CrRh3 (Pm-3m), (311) surface, 6.8 Å film
functional: GGA-PBEsol
net magnetic moment: 0.41 μB per atom

PtGaS (P21), (001) surface, film 8.4 angstroms in thickness
functional: rev-vdW-DF2
remark: doubtful: it includes the strain energy of another functional's geometry
surface energy: 0.83 J/m²

La2Au4CuGa3 (P-4m2), cobalt-on-gold substitution (Co_{Au}) (site 2 of 3), 1 of 16 replaced
functional: GGA-PBEsol
density of states within about 0.4 eV of the Fermi level: 0.605 states/eV per atom
spin polarisation near the Fermi level: -0.92 %
net spin moment of the cell: 0.315 μB

MgTiSiO5 (P1)
functional: HSE
calculated widest gap near the Fermi level: 4.544 eV
calculated gap between filled and empty levels: 4.544 eV

Ni3GaTe2, Sn substituting for Ga in a sheet, 25% Sn
functional: r²SCAN+SOC
density of states within about 0.4 eV of the Fermi level: 0.597 states/eV per atom

RuCo2Al (Fm-3m), (110) surface, film 8.2 angstroms in thickness
functional: DFT-LDA
net magnetic moment: 0.83 μB per atom

HfRhPtIn, (100) slab, approximately 8 Å thick
functional: HSE
work function: 4.31 eV

Hf4ZrS8Te2, phosphorus-on-sulfur substitution (P_{S}) (site 2 of 4) in a sheet, 1 of 24 replaced
functional: WC
remark: doubtful: it includes the strain energy of another functional's geometry
substitution energy: 1.81 eV